Calculations on the reaction Zr(OiPr)3* + F* → Zr vacancy + ZrF(OiPr)3(g) at a top Zr atom (originally bonded to 6 F; already out on the surface, 6.4 Å from its lattice site) on fluorinated monoclinic ZrO2(-111), with 18.0 F per nm² (in a rebuilt form of the surface, 1.33 nm² cell) with HSE06-D3(BJ)//r2SCAN+rVV10 (remark: not checked against measurements; includes a rearrangement of the surface; the surface has many rebuilt forms, and lower ones may exist; the surface is metastable, as it has a lower form) yield an E_des(etch product) of 3.84 eV.